Within r2SCAN, a free-standing 0.61 nm thick (100) film of Al3Sc (Pm-3m) (3 atomic layers, both faces Al-terminated, with 6 N atoms/nm² adsorbed in an ordered layer on the top face) (remark: not checked against measurements) is found to have a surface binding energy per adsorbed N atom with respect to ½ N2 (negative if favourable, not ZPE-corrected) of -1.17 eV.
A free-standing 0.78 nm thick (111) film of RuAl (Pm-3m) (9 atomic layers, both faces Al-terminated, with 6.5 N atoms/nm² adsorbed in an ordered layer on the top face) was studied in RPBE on rescaled r²SCAN geometries (remark: not checked against measurements), where its surface binding energy per adsorbed N atom with respect to ½ N2 (negative if favourable, not ZPE-corrected) equals 0.41 eV.
Within PBEsol on rescaled r²SCAN geometries, a suspended (111)-oriented film, 1.23 nm in thickness, of CoSi2 (#225) (atomic layers: 12, termination: Si on Co (both surfaces), as-cut outer layer spacing: 0.77 Å, adsorbate: N (ordered, top surface), coverage: 8.2 atoms/nm²) (remark: not checked against measurements) is found to have a surface binding energy per adsorbed N atom with respect to ½ N2 (negative if favourable, not ZPE-corrected) of 1.01 eV.